Task: estimate the PBE result for the neutral V_C defect (site 1 of 7) in Si8C7Ge (Pm) (vs. pure elements, 32 atoms/cell).
Answer: formation energy E_f 2.64 eV

Task: estimate the PBE+D3(BJ) result for a 2D sheet of cuprous chloride (P4_2/ncm) (layer count 1).
Answer: VBM depth below vacuum 5.80 eV

Task: estimate the PBE result for a 2D sheet of SbNbSe4 (P2/m) (2 ML).
Answer: workfunction 5.27 eV

Task: estimate the r2SCAN result for Pb2Si4C3Ge3 (Cm).
Answer: enthalpy of formation 0.42 eV/atom

Q: What does r2SCAN give for NbWTi2O8 (Immm) (remark: doubtful: it includes the strain energy of another functional's geometry)?
A: The excess enthalpy over a mechanical mixture of Cmmm WTiO4 and Cmmm NbTiO4 is -1.189 meV atom⁻¹.

Q: What does PBEsol give for PdCoO2 delafossite (remark: doubtful)?
A: The average DOS within approximately ±0.2 eV of the Fermi level is 0.194 states/eV per atom.

Task: estimate the PET-OMat-S (machine-learned potential) result for the neutral V_Ge defect (next to 2 S and 3 Se) in a sheet of Ge4SSe3 (vs. pure elements, 32 atoms/cell) (remark: doubtful: it relaxed to a cell whose proportions differ from the given one's by over 8%).
Answer: formation energy E_f 1.00 eV

Task: estimate the PET-MAD-S 1.6 (machine-learned potential) result for the (010) facet of AlGaPAs (Pmc2_1) (slab thickness = 20.4 Å).
Answer: surface energy per unit area 0.66 J/m^2

Task: estimate the PBE result for the (111) facet of fluorite-type cobalt disilicide (slab thickness = 12.4 Å).
Answer: mean nearest-neighbour (NN) spacing 2.309 Å, separation of the film's two opposite outermost atomic planes 10.61 Å and shortest interatomic distance d_min 2.294 Å

Task: estimate the MACE-MPA-0 (machine-learned potential) result for the neutral O_i defect in BaSr2Ti3O9 (P4/mmm) (vs. pure elements, 30 atoms/cell).
Answer: formation energy E_f 4.17 eV

Q: What does PBEsol give for the (001) facet of CoNi2Si6 (Immm) (slab thickness = 17.0 Å)?
A: The average DOS within approximately ±0.2 eV of the Fermi level is 0.166 states/eV per atom.

Task: estimate the r2SCAN result for the neutral V_In defect in alpha′-Ag3In (Pm-3m) (supercell size: 32 atoms, chemical potential limit: Ag-rich) (remark: doubtful).
Answer: formation energy E_f 0.60 eV

Q: What does PBEsol give for Si5C3 (P-43m)?
A: The mean atomic volume is 12.5 Å³ per atom.

Q: What does r2SCAN give for Cu3TaSe3S (R3m)?
A: The orientationally averaged electronic relative permittivity ε_r,∞ is 6.408 and the long-wavelength index of refraction (isotropic average) is 2.531.

Q: What does SevenNet-l3i5 (machine-learned potential) give for the neutral V_Cs defect in caesium chloride (Cmmm) (-3% biaxial (110) strain, 32-atom supercell, Cl-rich conditions) (remark: doubtful: it relaxed to a cell whose proportions differ from the given one's by over 8%)?
A: The formation energy E_f is -0.84 eV.

Q: What does SevenNet-0 (machine-learned potential) give for the (111) surface of NiSi2 (Fm-3m) (6.3 Å film)?
A: The surface energy per unit area is 0.82 J/m^2.

Q: What does HSE06@PBE give for CdZnTe2 (I-42d)?
A: The calculated bandgap is 1.76 eV.

Q: What does PBE give for HfZr2TiO8 (I-42m)?
A: The mean atomic volume is 11.2 Å³ per atom.

Task: estimate the HSE06+D3(BJ)-ATM result for the Te_Cl defect (9-fold site) in BaSrF2ClI (Pm) (25% Te doping).
Answer: calculated largest eigenvalue gap in the neighborhood of the Fermi level 2.884 eV, calculated E_LUMO − E_HOMO 1.418 eV, net spin magnetic moment per cell 1 Bohr magnetons and maximum local spin moment 0.569 Bohr magnetons

Q: What does PBE give for the (100) surface of HfNi2Si2 (I4/mmm) (5.6 Å film)?
A: The workfunction is 4.60 eV.

Task: estimate the HSE06 result for the (11-20) facet of 3R-copper indium oxide (slab thickness = 5.0 Å).
Answer: VBM depth below vacuum 5.24 eV

Task: estimate the PBE0@PBE result for a 2D sheet of antimony(III) iodide.
Answer: E_vac − E_CBM 3.52 eV

Q: What does vdW-DF-cx give for Ba2SiGeO6 (P21)?
A: The m_e* is 0.45 m_e.

Task: estimate the revPBE result for the (100) facet of orthorhombic platinum monosilicide (Pnma) (slab thickness = 11.1 Å).
Answer: average DOS within approximately ±0.2 eV of the Fermi level 0.299 states/eV per atom